Calculated properties

Experiment gives GaN (F-43m) a band gap of 3.3 eV (cubic). LAK predicts that zincblende GaN has a computed E_g of 2.3 eV.